{"formula": "Lu2HfZrN2O4", "sg": "C2", "xc": "r²SCAN", "density [g/cm³]": 9.161, "mean nearest-neighbour distance [Å]": 2.125, "lattice constant a [Å]": 9.815, "unit-cell edge length b [Å]": 5.737, "cell parameter along the c axis [Å]": 5.552, "interaxial angle β in the conventional cell [°]": 124.4}
{"formula": "Sb2GeO5", "sg": "Cmc21", "xc": "r²SCAN", "density [g/cm³]": 5.729, "mean nearest-neighbour distance [Å]": 1.865, "lattice constant a [Å]": 16.58, "unit-cell edge length b [Å]": 5.123, "cell parameter along the c axis [Å]": 5.408, "average of the 6 shortest interatomic distances from the Sb site [Å]": 2.376}
{"formula": "K2LaYTe4", "sg": "P2/m", "xc": "r²SCAN", "density [g/cm³]": 4.516, "mean nearest-neighbour distance [Å]": 3.245, "lattice constant a [Å]": 7.979, "unit-cell edge length b [Å]": 4.604, "cell parameter along the c axis [Å]": 8.593, "interaxial angle β in the conventional cell [°]": 108.0}
{"formula": "TiIr5P", "sg": "P4/mmm", "xc": "r²SCAN", "density [g/cm³]": 17.21, "mean nearest-neighbour distance [Å]": 2.492, "lattice constant a [Å]": 3.902, "cell parameter along the c axis [Å]": 6.590, "mean first-shell distance ⟨R⟩ for the Ir site [Å]": 2.600}
{"formula": "ScZrLiZn", "sg": "P4mm", "xc": "r²SCAN", "density [g/cm³]": 4.474, "mean nearest-neighbour distance [Å]": 2.889, "lattice constant a [Å]": 3.290, "cell parameter along the c axis [Å]": 7.150, "average of the 14 shortest interatomic distances from the Li site [Å]": 3.168}
{"formula": "PbSO", "sg": "P2_12_12", "xc": "r²SCAN", "density [g/cm³]": 6.584, "mean nearest-neighbour distance [Å]": 2.111, "lattice constant a [Å]": 4.837, "unit-cell edge length b [Å]": 5.994, "cell parameter along the c axis [Å]": 8.881, "average distance between O and its 3 nearest neighbours [Å]": 2.227}
{"formula": "B2Al4P3As3", "sg": "P3m1", "xc": "r²SCAN", "density [g/cm³]": 3.304, "mean nearest-neighbour distance [Å]": 2.242, "lattice constant a [Å]": 3.716, "cell parameter along the c axis [Å]": 18.80, "average of the 4 shortest interatomic distances from the B site [Å]": 2.197}
{"formula": "Cs4AuLiAs2", "sg": "C2/m", "xc": "r²SCAN", "density [g/cm³]": 5.015, "mean nearest-neighbour distance [Å]": 3.140, "lattice constant a [Å]": 8.224, "unit-cell edge length b [Å]": 11.21, "cell parameter along the c axis [Å]": 6.357, "interaxial angle β in the conventional cell [°]": 90.16}
{"formula": "ZnGaAlSeTe3", "sg": "P1", "xc": "HSE06", "density [g/cm³]": 5.034, "mean nearest-neighbour distance [Å]": 2.526, "lattice constant a [Å]": 5.934, "unit-cell edge length b [Å]": 5.950, "cell parameter along the c axis [Å]": 7.145, "average of the 4 shortest interatomic distances from the Ga site [Å]": 2.586}
{"formula": "SrCa2LaIr", "sg": "P4/mmm", "xc": "r²SCAN", "density [g/cm³]": 4.480, "mean nearest-neighbour distance [Å]": 3.061, "lattice constant a [Å]": 5.790, "cell parameter along the c axis [Å]": 5.517, "average of the 6 shortest interatomic distances from the Ir site [Å]": 2.849}
{"formula": "CuPtAl2", "sg": "Cmmm", "xc": "r²SCAN", "density [g/cm³]": 9.446, "mean nearest-neighbour distance [Å]": 2.622, "lattice constant a [Å]": 5.796, "unit-cell edge length b [Å]": 5.797, "cell parameter along the c axis [Å]": 3.271, "average of the 12 shortest interatomic distances from the Cu site [Å]": 2.714}
{"formula": "BaMgO2", "sg": "P4/mmm", "xc": "r²SCAN", "density [g/cm³]": 4.821, "mean nearest-neighbour distance [Å]": 2.535, "average distance between Mg and its 6 nearest neighbours [Å]": 2.555, "average distance between Ba and its 6 nearest neighbours [Å]": 2.555}